Simulation summary

formula & space group & system & theory & remark & E$_{surf}$ [J/m²] \\
\hline
Sr2Si5N8 & Pmn21 & (001) surface & DFT-r2SCAN & may be polar & 2.21 \\
PbSnTe$_2$ & R-3m, rhombohedral & (10-11) slab & DFT-r2SCAN & - & 0.25 \\
Mo$_3$B$_2$ & P4/mbm, tetragonal & (201) slab & DFT-r2SCAN & - & 2.82 \\
chalcopyrite MgSnAs2 & I-42d & (211) surface & DFT-r2SCAN & - & 0.74 \\
YTa$_2$N$_4$ & Cmcm, orthorhombic & (130) slab & DFT-r2SCAN & - & 1.44 \\
Sc$_4$AsTe$_3$ & Cmmm, orthorhombic & (010) slab & r²SCAN+rVV10 & - & 0.64 \\
TiNb4C4 & C2/m & (151) surface & DFT-r2SCAN & - & 1.98 \\
orthorhombic perovskite BaPbO$_3$ & - & (010) slab & DFT-r2SCAN & may be polar & 0.97 \\
B2 IrAl & - & (210) slab & r²SCAN+rVV10 & - & 2.70 \\
SrB$_4$O$_7$ & Pmn2$_1$, orthorhombic & (110) slab & DFT-r2SCAN & - & 0.98 \\
TiV$_2$C$_3$ & C2/m, monoclinic & (10-1) slab & DFT-r2SCAN & - & 1.48 \\
Nb$_6$Cu$_7$ & R-3m, rhombohedral & (01-12) slab & DFT-r2SCAN & - & 2.23 \\
BaSn$_2$ & P-3m1, trigonal & (0001) slab & r²SCAN+rVV10 & - & 0.80 \\
Ba$_{15}$SrZr$_{12}$Ti$_4$O$_{48}$ & Cm, monoclinic & (010) slab & DFT-r2SCAN & - & 1.33 \\
Zn$_5$Te$_4$S & Imm2, orthorhombic & (152) slab & r²SCAN+rVV10 & - & 0.45 \\
Au2Ga2Sb & P-3m1 & (10-11) surface & DFT-r2SCAN & perhaps lowered by a distortion & 0.31 \\